Simulation summary

Within PBEsol, TaLuYAsO8 in I-4m2, No. 119 is found to have a bulk modulus of 139 GPa.
Within MACE-MPA-0 (machine-learned potential), ordered HgGe0.5Si0.5Sb2 in I-4, No. 82 is found to have a bulk modulus of 38 GPa.
Pt3Ti5 in Im-3m, No. 229 was studied in PBEsol, where its bulk modulus equals 188 GPa.
Within PET-OMat-S (machine-learned potential), W3B2 in P4/mbm, No. 127 is found to have a bulk modulus of 320 GPa.
Within Stillinger-Weber (force field), Zn2Cd3S2Te3 in Imm2 is found to have a bulk modulus of 56 GPa.
Within PBEsol, BaLaNi2Ru2Ge4 in C222 is found to have a bulk modulus of 94 GPa.
AlAg4 in C2/m, No. 12 was studied in PET-MAD-S 1.6 (machine-learned potential), where its bulk modulus equals 81 GPa.
CrWVTa3 in Imm2, No. 44 was studied in PBEsol, where its bulk modulus equals 228 GPa.